r²SCAN run on Hf4SnGe [P4/mcc] finished: unscreened plasma energy of free electrons = 3.43 eV, least unscreened plasma energy over polarisations = 2.59 eV, lowest plasmon = 16.75 eV, sunlight absorbed by an opaque piece = 48 %, daylight through a 10 nm film = 28 %, width of hyperbolic range = 0.00 eV